dichlorodioxomolybdenum(VI) (MoO2Cl2), oxygen-site hydrogen (H_O) (site 2 of 2) in a sheet, 1 in 8 by HSEsol → E_vac − E_VBM 7.22 eV
Cs4 O4 Rh1 in C2/m, (010) facet, 6.6 Å film by HISS → E_vac − E_VBM 3.14 eV